Calculations on a freestanding (010)-oriented monoclinic ZrO2 (P21/c) thin film with a thickness of 6 cation layers (2 added O (peroxo) per side per 27 Å² cell) with r²SCAN+rVV10 (remark: not checked against measurements; the k-mesh can miss a band edge) yield an electron affinity (EA) based on the bulk conduction band edge, averaged over the top and bottom surfaces of 4.06 eV.
With one-shot HSE06 on r²SCAN+rVV10 orbitals and geometries, we obtain for a free-standing (111) film of 5 cation layers cut from polar orthorhombic (Pca21) Hf0.5Zr0.5O2 (polar axis c, Hf and Zr in alternate planes, with 3 H2O taken up on each face per 45 Å² cell) (remark: not checked against measurements; sensitive to the arrangement of H; the k-mesh can miss a band edge) an electron affinity from the bulk CBM at the positive polar surface of 0.64 eV and an electron affinity χ of the negatively poled surface, referenced to the bulk conduction band minimum of 2.44 eV.
With r²SCAN+rVV10, we obtain for a freestanding HfO2 membrane with (010) faces and 6 cation layers, derived from the polar oIII polymorph (Pca2_1) (polar axis along c, 2 H2O adsorbed on each surface per 26 Å² cell) (remark: not checked against measurements; sensitive to the arrangement of H; the k-mesh can miss a band edge) an electron affinity (EA) based on the bulk conduction band edge, averaged over the top and bottom surfaces of 2.25 eV.
Calculations on a free-standing (110) film of 4 cation layers cut from rutile (P42/mnm) TiO2 (2×1 cell, with 2 × (O replaced by NH) on each face per 38 Å² cell) with one-shot HSE06 on r²SCAN+rVV10 orbitals and geometries (remark: not checked against measurements; sensitive to the arrangement of H; one-shot gaps come out too wide in this compound; the k-mesh can miss a band edge) yield an electron affinity (EA) based on the bulk conduction band edge, averaged over the top and bottom surfaces of 2.71 eV.